| formula | symmetry | case | functional | remark | result |
|---|---|---|---|---|---|
| gaseous Mo(C2H4)(CO)3 | - | name: tricarbonyl(ethylene)molybdenum | CCSD(T)//ωB97X-D3(BJ) | not checked against measurements | vertical ionization potential 7.83 eV; adiabatic ionization energy 7.57 eV; vertical first electron affinity 1.32 eV; adiabatic electron affinity 1.60 eV; anion vertical detachment energy 1.91 eV |
| wurtzite GaN | P63mc | Al on Ga's site next to a vacancy of Ga, net spin 2 μB at charge +1 and 3 μB at charge 0, in a metastable form at charge +1 | HISS | may be a broken-symmetry spin state; the spin is unsure; the carrier's state changes on the way, so the curve is extrapolated; the carrier changes its orbital on the way; such barriers missed their lab check, and real ones can be far lower | non-radiative electron-capture barrier by Marcus theory, starting from charge state +1 1.78 eV |
| MgZnO₂, Pmc2₁ phase, with 6.25% of Mg replaced by Mo (1.3 × 10^21 cm^-3) | - | ordered alloy, periodic array of neutral dopants, at the undoped r2SCAN lattice, site symmetry 1, no spin-orbit coupling | LAK on r²SCAN geometries | not checked against measurements; another form is close in energy, and other methods may prefer it | mean energy of the minority-spin Mo d level in the conduction band relative to the VBM 5.08 eV; onset of the minority-spin Mo d-derived conduction-band states above the VBM 4.49 eV; upper edge of the minority-spin Mo d resonance in the conduction band relative to the VBM 6.35 eV; occupied fraction of the Mo d-derived minority-spin level inside the conduction band 0.0 %; share on Mo of the minority-spin Mo d level in the conduction band 63 % |
| (0001) surface of β-Si₃N₄ bearing 6.0 NH₂ and 6.0 NH per square nanometer | - | band of the Mo-N stretch of N bonded to Mo and Si (mixed with the Si-N stretch of N bonded to Mo and Si; twist of NH2 bonded to two Si; one mode per cell) at the reacting site before the step N-MoF5* + N2H4 → N-MoF4(NHNH2)* + HF (earlier: MoF6 binds at N-H and loses F as HF; one surface proton had also moved), 1.5 nm² cell | rev-vdW-DF2 | such values missed their lab check in r2SCAN+rVV10 | band position (harmonic approximation) 1069 cm^-1 |
| Ru | P6₃/mmc | C_i-H_i defect pair, 96-site supercell, 2.74 Å apart, sharing 2 host neighbours, C beside 6 Ru, H beside 6 Ru | PBEsol on rescaled r²SCAN geometries | not checked against measurements | pair binding energy (positive when binding is favorable) -0.059 eV |
| rhombohedral perovskite AlLaO₃ | - | complex formed by Ca incorporated on the La sublattice and a H interstitial defect, charge 0, C1 symmetry, local vibrational mode: the 3rd highest of 3, a bend or wag of H across its bond to O | HSE06 at r²SCAN's lattice | - | harmonic wavenumber ν̃ 1039 cm^-1 |
| amorphous SiO₂ with 4.1 Si-CH₃ groups/nm² | - | C atom (in a molecule with no bond to the surface; bonded to H and 2 C; one of 4 alike) of intact adsorbed benzotriazole, coverage 0.69 per nm² | PBEsol ΔSCF on r²SCAN+rVV10 geometries | not checked against measurements; one small patch, and a learned potential made the glass | core-level C 1s binding-energy shift (relative to C bonded to H and 2 C in gaseous benzotriazole, a mean over 4 such atoms) -1.37 eV |
| Si/Ti-terminated Ti₅Si₃(0001) with one Ti atom 1.1 Å below the surface replaced by Mg | - | - | BEEF-vdW on rescaled rev-vdW-DF2 geometries | the same calculation in rev-vdW-DF2 missed its lab check on pure metals | E_sub (Mg replacing Ti, solid Mg and Ti as references) 1.59 eV; solute segregation energy (zero at the corresponding site 3.8 Å deep, negative where this site is more stable) -0.06 eV |
| fragmentation of surface-bound Mo(C₆H₆)₂(NH₃) into surface-bound Mo(C₆H₆)₂ and NH₃ on the (001) face of beta-Mo₂N terminated by molybdenum and nitrogen | - | - | r²SCAN+rVV10//rev-vdW-DF2 | this method puts whole depositions too far uphill; an adsorbate's ring lies on the surface, and has nearly left its metal; an adsorbed state has a lower form, perhaps behind a barrier; the program warned about an electronic state | surface reaction energy ΔE, each adsorbate in its own cell 2.44 eV |
| amorphous indium hafnium oxide (In:Hf = 5:1 in atomic ratio) with interstitial hydrogen | - | mean over sites | HSE | a learned potential made the glass; not checked against measurements | minimum activation energy for a single proton jump to another O, charge state +1 0.68 eV |
| one F atom on free-standing graphene with a divacancy | - | - | r²SCAN+rVV10 | barely checked against measurements | E_ads at the preferred site (vs. isolated atom, > 0 if bound) 2.64 eV; E_ads(½ F₂) at the deepest site -1.80 eV; energy relative to an adatom on the pristine sheet, at its deepest site -1.13 eV |
| gallium zinc oxide (amorphous, 5 Ga per 1 Zn) | - | O atom (bonded to 2 Ga and 1 Zn at 1.80 to 1.97 Å), defect-free, quenched sample 7 | r²SCAN with semicore states | such values missed their lab check; a learned potential made the glass | nuclear quadrupole coupling constant C_Q of ¹⁷O 4.91 MHz |
| amorphous-state HfF₄ | - | ligand transfer F* + SnCl4 → Cl* + SnFCl3, which hands Cl to a top Hf atom (originally bonded to 6 F), 1.39 nm² cell | RPBE//r²SCAN+rVV10 | r2SCAN+rVV10 missed its lab check on barriers; a higher saddle may lie on the way; a lower path may exist; one site of one small amorphous model | reaction barrier with respect to the adsorbed reactant 0.04 eV; energy of the TS referenced to the separated reactants 0.74 eV; transition-state energy relative to the adsorbed products -0.04 eV; effective activation energy E_a,eff (largest uphill climb from any state to a later one, desorption included) 0.78 eV |
| In-Ga-Zn oxide (amorphous, 2:1:1 metal atomic ratio) | - | O atom (neighbours Ga at 1.82 Å (which has 4 O), In at 2.10 Å (5 O), In at 2.17 Å (6 O)), defect-free, quenched sample 5, 1 eV broadening, energy scale calibrated to ZnO's measured peak | r²SCAN with half a core hole | not checked against measurements; a learned potential made the glass | O K-edge XAS peak cross-section (1st of 2 peaks) 1.23 Mb; maximum cross-section σ_max of O K-edge absorption peak 2 of 2 1.11 Mb |
| reaction Ir(CH2CHCHCH2)(Cp)* + H* → Ir(CH2CHCHCH2)* + CpH* on Ir(100) | - | - | harmonic transition-state theory on RPBE//rev-vdW-DF2 | the path may rise further; only an estimate, as no saddle converged | log10(k_f/s⁻¹) at 200 °C, per site at unit coverages 5.1; log10(k_f/s⁻¹) at 300 °C, per site at unit coverages 6.3; log10(k_f/s⁻¹) at 400 °C, per site at unit coverages 7.2; 300 °C reverse rate constant per site at unit coverages, log10(k/s⁻¹) -17.2 |
| Al(CH₃)F(ads) → Al(CH₃)(ads) + F(ads) over Al(CH₃)-precovered (6.9 per nm²) Al/Rh-terminated RhAl(110) | - | 1.01 nm² cell | optB88-vdW//rev-vdW-DF2 | this method puts whole depositions too far uphill; the layer rearranges into a higher form than its reference, and a lower one may exist; an adsorbed state may be short-lived; the surface itself rearranges | surface reaction energy ΔE, each adsorbate in its own cell 0.23 eV |